| Crystal | Space group | Case | Functional | Remark | Result |
|---|---|---|---|---|---|
| HfZrO$_4$ (hafnium zirconium oxide) | Pc | carbon–tantalum complex (C$_{\mathrm{O}}$–Ta$_{\mathrm{Hf}}$), polar orthorhombic phase, Hf and Zr in alternate (001) planes, charge 0, spin 1/2, on the O site with 2 Hf and 1 Zr at a mean 2.11 Å, about C1 symmetry, nucleus: Zr with 6 O at 2.04 to 2.30 Å and 1 C at 2.26 Å, 2.26 Å from the atom with the most spin | HSE06 hybrid DFT | hardly checked against measurements for such a metal; this charge is never the stable one; the isotropic part is numerically unsure by about 3 MHz; the isotropic part lacks core polarization | ⁹¹Zr isotropic hyperfine coupling constant 3.56 MHz |
| a free-standing (001) film of 6 cation layers cut from antipolar orthorhombic (Pbca) ZrO2 | - | indexed on a 10.1 × 5.3 × 5.1 Å cell, bare, doped with 2 La for Zr and 1 O vacancy per 53 Å² cell, dopants in the middle layers | r2SCAN+rVV10 | not checked against measurements; the doped film is only metastable | ΔE$_{sol}$(La) (hex. La$_2$O$_3$ in, monoclinic ZrO$_2$ out) 0.406 eV per La; absolute change in vacuum-level offset upon doping 0.49 eV |
| In-Ga-O in the amorphous phase (In:Ga at. ratio 1:2) | - | Ga atom (with a share of the trapped electrons; neighbours O at 1.86, 2.02 and 2.02 Å; nearest metal In at 2.64 Å; 4.79 Å from the defect) at interstitial H (charge -1; as a hydroxyl; nearest metals Ga at 2.4 Å, Ga at 2.5 Å, Ga at 2.8 Å, In at 2.9 Å and In at 3.2 Å) | r2SCAN meta-GGA | such values missed their lab check; a learned potential made the glass; metals trap two of the electrons, and in HSE06 such forms are almost never as stable as charge +1; includes a lasting rearrangement of the glass | ⁷¹Ga C_Q -37.2 MHz; EFG asymmetry parameter η 0.08 |
| fluorine diffusion along the CSL heterointerface of Ir(111) and Ta-terminated TaN(0001) in the WC structure | - | surface cell ratio 16:13, misorientation 13.9°, ε1 = 2.7% and ε2 = 2.7% in TaN | RPBE | the same calculation in r2SCAN missed its lab check; an idealized interface; metastable, as the host can rebuild around the defect | relative energy of the substitutional F–vacancy pair on Ir sites, referenced to the most stable F state there 1.58 eV |
| a-SiO$_2$ (4.1 F/nm²) | - | Hf atom (bonded to 4 N, and to O of the surface) of intact adsorbed Hf(NEt2)4, at a coverage of 0.69/nm² | r2SCAN ΔSCF on r2SCAN+rVV10 geometries | its lab check passed, but had no case like this; one small patch, and a learned potential made the glass; the surface is metastable, as it has a lower form; its calibration, in a metal, may not carry over; less sure for a transition metal in a compound | Hf 4f7/2 binding energy (referenced to the vacuum level of the adsorbate-free surface, calibrated to one measured line) 21.17 eV |
| amorphous In-Ga oxide (In:Ga = 1:5) | - | O atom (bonded to 1 In and 2 Ga; 2.85 Å from the defect) at an O vacancy holding one H (charge -1; as H on metal; the missing O was bonded to 1 In and 2 Ga; nearest metals In at 1.9 Å, Ga at 2.0 Å, Ga at 2.8 Å, Ga at 3.5 Å and Ga at 3.6 Å) | LAK on r2SCAN geometries | such values missed their lab check; a learned potential made the glass; it may ionize in a larger cell; metals trap two of the electrons, and in HSE06 such forms are almost never as stable as charge +1 | C_Q (e²qQ/h) of ¹⁷O 4.45 MHz |
| bare WO$_3$(001) slab of the monoclinic polymorph | - | reaction InMe3 → InMe2* + Me* (dissociative adsorption), 1.08 nm² supercell | r2SCAN+rVV10 | not checked against measurements; charge probably enters the slab's conduction band, so it's sensitive to the k-mesh and method | reaction energy ΔE, separated reactants → product, at the most favorable site found -2.25 eV |
| decomposition of adsorbed Si(CH$_3$)$_3$(OC(CH$_3$)(CHC(CH$_3$)(O))) to adsorbed acetylacetonate and adsorbed Si(CH$_3$)$_3$ on Cu(111) | - | acac: acetylacetonate | harmonic transition-state theory on r2SCAN+rVV10//rev-vdW-DF2 | the same calculation in rev-vdW-DF2 missed its lab check on barriers | log₁₀ of the forward rate constant k$_f$ (s⁻¹) at 200 °C -2.7; log₁₀ of the forward rate constant k$_f$ (s⁻¹) at 300 °C -0.1; log₁₀ of the forward rate constant k$_f$ (s⁻¹) at 400 °C 1.8; log10 k$_b$ (s⁻¹ per site, unit coverages) at 300 °C 1.1; log10 of the reaction probability per incident gas molecule at 300 °C -7.3 |
| NbB$_2$ (niobium boride) | P6/mmm | interstitial fluorine (F$_{\mathrm{i}}$) diffusion, easiest diffusion direction, lying in (001) | PBEsol + harmonic transition-state theory on rescaled r2SCAN geometries and vibrations | not checked against measurements; the real crystal is probably full of vacancies, unlike this ideal one; most of the impurity would be trapped at vacancies, so a measured diffusivity would be lower | common logarithm of the diffusion constant in m² s⁻¹ at 100 °C -13.3; common logarithm of the diffusion constant in m² s⁻¹ at 400 °C -10.5; common logarithm of the diffusion constant in m² s⁻¹ at 800 °C -9.1; activation energy for diffusion from the Arrhenius slope at 400 °C 0.47 eV; log₁₀[D₀/(m² s⁻¹)] at 400 °C -6.9 |
| Ga$_3$AlP$_4$ (gallium aluminum phosphide) | P$\bar{4}$3m | sodium dopant on a gallium site, ordered structure, atoms exchanged with the bulk elements | HSE06 hybrid DFT | not checked against measurements | energy of defect formation with the Fermi level at the gap centre 2.70 eV; most stable charge state with the Fermi level at midgap -2 e; defect formation energy ΔH$_D$,q (q = 0, E$_F$ = E$_V$) 3.76 eV; defect formation energy ΔH$_D$,q (q = -1, E$_F$ = E$_V$) 4.21 eV; defect formation energy ΔH$_D$,q (q = -2, E$_F$ = E$_V$) 4.99 eV |
| short-circuited Ru(0001)/Pca2_1-Hf$_{0.5}$Zr$_{0.5}$O$_2$(111)/Ru(0001) heterostructure | - | 6 cation planes thick, ordered alloy, hcp Ru strained to fit the film, abrupt single-domain model, polarization counted from cubic fluorite, with Sr in place of all the outermost cations and 1 O removed for each outermost cation at its top interface, polarized away from the top interface, polarity named as it started, planes counted from the interface that the polarization points away from | r2SCAN+rVV10 | not checked against measurements; the film didn't stay uniform, so its phase and any polarization are only the starting ones | Bader charge averaged over the cations in cation plane 1 1.50 e; Bader charge averaged over the cations in cation plane 2 2.64 e; Bader charge averaged over the cations in cation plane 3 2.67 e; Bader charge averaged over the cations in cation plane 4 2.67 e; Bader charge averaged over the cations in cation plane 5 2.67 e; Bader charge averaged over the cations in cation plane 6 2.53 e |
| near-interface V_Si at SiO$_2$/relaxed Si$_{0.75}$Ge$_{0.25}$(001) | - | interface 1, 7.9 Å into the Si$_{0.75}$Ge$_{0.25}$ layer, first shell 1 Ge + 3 Si, E$_F$ at the VBM (Si$_{0.75}$Ge$_{0.25}$), μ_Si from elemental Si | r2SCAN meta-GGA | one site in one model; the defect moves or rebonds away from this site; not checked against measurements | formation energy, charge state -1 4.00 eV |
| regular Al–O bond near the a-Al$_2$O$_3$/SnO(001) interface | - | 0.4 Å into the amorphous Al2O3 from interface 1, total charge 0, reaction: Al-O + H2 → Al-H + H-O | HISS | one path at one site in one model; an end point may not be fully relaxed; may include a change elsewhere in the stack; the products have a lower arrangement; not checked against measurements | reverse activation energy 0.37 eV; E$_{FS}$ − E$_{IS}$ 0.01 eV |
| 1,3-cyclohexadiene adsorbed on Ir(100) | - | 1.86 nm² cell, chd: 1,3-cyclohexadiene | r2SCAN+rVV10//rev-vdW-DF2 | not checked against measurements; a forced packing, past saturation | mean adsorption energy per adsorbate at 3.2 per nm² (negative values mean binding) -2.55 eV; mean adsorption energy per adsorbate at 4.3 per nm² (negative values mean binding) -1.62 eV |
| ZrF$_4$ (β polymorph), (100) surface | - | ligand transfer F* + In(CH3)3 → CH3* + InF(CH3)2, which hands CH3 to a top Zr atom (originally bonded to 6 F), 1.54 nm² supercell | rev-vdW-DF2//r2SCAN+rVV10 | not checked against measurements | E$_{ads}$ before reaction (negative = bound) -0.86 eV; reaction energy from the separated reactants to the separated products 1.06 eV; reaction energy before product desorption, relative to the separated reactants -0.65 eV; E$_{des}$ of the gaseous product 1.71 eV |
| paratellurite (TeO$_2$) | - | gold dopant on a tellurium site | r2SCAN meta-GGA | - | Bader charge on Au for defect charge state q = +1 1.23 e; Bader charge on Au for defect charge state q = -1 1.18 e; Bader charge on Au for defect charge state q = -2 0.90 e; Bader charge on Au for defect charge state q = -3 0.47 e; Bader charge on Au for defect charge state q = -5 0.37 e |
| reaction TiCpCl3* → Ti(cyclo[CCHCHCHCH])Cl3* + H* on Si/Ti-terminated C54-TiSi2(131) (axes a < b < c) | - | - | harmonic transition-state theory on r2SCAN+rVV10//rev-vdW-DF2 | the same calculation in rev-vdW-DF2 missed its lab check on barriers; an adsorbate's ring lies on the surface, and has nearly left its metal; close to its periodic image, so may depend on the cell's size; the barrier may be too low, as DFT didn't follow the whole path; a much lower path may exist; it probably has a faster way to split | log10 k$_b$ (s⁻¹ per site, unit coverages) at 300 °C -2.1 |
| near-interfacial (V_O + N) defect in the a-Al$_2$O$_3$/bixbyite In$_2$O$_3$(001) heterostructure | - | 2.4 Å from interface 1, on the bixbyite In$_2$O$_3$ side | HSE06 hybrid DFT | one site in one model; a metastable level; the defect moves or rebonds away from this site; includes a wider rearrangement of the stack; an unsure charge correction; this method missed its lab check | +4/+3 transition level above the VBM of bixbyite In$_2$O$_3$ 2.18 eV |
| In-Zn-O in the amorphous phase (In:Zn at. ratio 1:1) | - | O atom (bonded to 2 In and 2 Zn; 2.58 Å from the defect) at an O vacancy (charge +2; the missing O was bonded to 3 In and 1 Zn; nearest metals In at 2.0 Å, Zn at 2.2 Å, In at 2.4 Å, In at 2.5 Å and In at 3.5 Å) | LAK on r2SCAN geometries | such values missed their lab check; a learned potential made the glass | C_Q (e²qQ/h) of ¹⁷O 2.54 MHz |
| Ca-Hf co-doped wurtzite GaN with 8.33% Ca and 8.33% Hf on the cation sites | - | uniform switching path through layered-hexagonal, (0001) film, ε$_{biax}$ = -2%, one quasirandom Ga$_{40}$Ca$_4$Hf$_4$N$_{48}$ cell | HSE06 on r2SCAN+rVV10 geometries | not checked against measurements | activation barrier for ferroelectric switching 542.7 meV per formula unit |
| fluorinated anatase TiO$_2$(101) at 10.3 F/nm² | - | ligand transfer F* + AlCl(CH3)2 → CH3* + AlFCl(CH3), which hands CH3 to a top Ti atom (originally bonded to 4 O and 2 F), 1.16 nm² supercell | HSE06-D3(BJ)//r2SCAN+rVV10 | not checked against measurements | reaction energy from the separated reactants to the separated products -0.12 eV; reaction energy before product desorption, relative to the separated reactants -0.84 eV; E$_{des}$ of the gaseous product 0.72 eV |
| monoclinic HfO$_2$ | P2$_1$/c | strontium–tantalum complex (Sr$_{\mathrm{Hf}}$–Ta$_{\mathrm{Hf}}$), charge -2, spin 1/2, about C1 symmetry, nucleus: Hf with 7 O at 2.04 to 2.25 Å, 3.54 Å from the atom with the most spin | HSE06 hybrid DFT | hardly checked against measurements for such a metal; the isotropic part lacks core polarization | Hf-177 isotropic HFCC 6.38 MHz; ¹⁷⁷Hf dipolar HFC A$_{dip}$ (A∥ = A$_{iso}$ + 2A_dip) -0.25 MHz |
| CoSi$_2$ (cobalt silicide) | Fm$\bar{3}$m | indium dopant on a cobalt site, chemical potentials bounded by the elemental phases or spontaneous vacancy formation, competing compounds not considered | RPBE on r2SCAN geometries | not checked against measurements | heat of solution of bulk indium at the Co-rich limit 4.03 eV; heat of solution of bulk indium at the Si-rich limit 2.80 eV |
| short-circuited TiN(111)/wz-Al$_{0.67}$Sc$_{0.33}$N(0001)/TiN(111) heterostructure with each electrode terminated by its Ti plane | - | 8 cation planes thick, ordered alloy with zigzag chains of the rarer cation, rock-salt TiN strained to fit the film, abrupt single-domain model, polarized from bottom to top, with one N vacancy in the outermost layer at the bottom interface, one per 55 Å², neutral cell, planes counted from the interface that the polarization points away from | r2SCAN+rVV10 | not checked against measurements; the electrode is strained by up to 5.6% | energy shift of the bands in cation layer 7 upon defect formation (E$_F$ set to zero) -0.01 eV; energy shift of the bands in cation layer 8 upon defect formation (E$_F$ set to zero) 0.00 eV |